First-principles data

## Bi2Al4O9(100) covered by MgAl2O4(110)
r2SCAN+rVV10 results
work of separation: 1.29 J/m²
shortest distance across: 1.76 Å
interface dipole: 0.840 eV